Within PBEsol ΔSCF on r²SCAN+rVV10 geometries, an O atom (bonded to 2 O) of intact adsorbed O3 on O(2×2)/Ru(0001) surface with hcp-site O at 1/4 ML coverage (at a coverage of 0.99/nm²) (remark: at best metastable, as a reacted form is lower) is found to have a core-level O 1s binding energy (from the Fermi level, calibrated to one measured line) of 532.38 eV. Co in an interstitial position in 4H-SiC (space group P6₃mc) (4H polytype, charge +1, spin 1, about C3v symmetry, nucleus: Si with 4 C at 1.88 to 1.90 Å, 3.78 Å from the atom with the most spin, mean of 3 alike) was studied in PBEsol on HSE06 geometries, where its net spin on the atom (in its Voronoi cell) equals 0.013 electrons. Within HSE06 on r²SCAN geometries, R3m InGaZnO₄ with 11.1% of the Ga atoms replaced by Sn (1.4×10²¹ cm⁻³) (crystal with separate Ga and Zn layers, neutral dopants in a periodic supercell, undoped r2SCAN lattice parameters, without SOC) (remark: this method missed its lab check) is found to have a Fermi level above the valence band edge of 4.026 eV, a rise of the absorption edge of 1.043 eV, an optical effective mass of the electrons of 0.448 m_e and a unscreened plasma energy of 2.05 eV. a layer of CN adsorbed on the molybdenum/silicon-terminated (110) face of tetragonal-phase MoSi₂ (in-plane cell area 1.25 nm²) was studied in optB88-vdW//rev-vdW-DF2 (remark: not checked against measurements; the surface itself rearranges), where its mean formation energy per adsorbate (11.2 per nm², against CH4(g), NH3(g) and H2(g)) equals 2.92 eV, its mean formation energy per adsorbate (12.0 per nm², against CH4(g), NH3(g) and H2(g)) equals 3.05 eV and its mean formation energy per adsorbate (12.8 per nm², against CH4(g), NH3(g) and H2(g)) equals 3.14 eV.